Computed values

HfSn₄Se₁₀ (P3̄m1) was studied in HSE, where its theoretical direct band gap equals 1.631 eV.

Within B1WC, Ba₂SnTe₃ (C2/c) ((001)-plane biaxial strain: -1.5%) is found to have a theoretical direct band gap of 2.529 eV.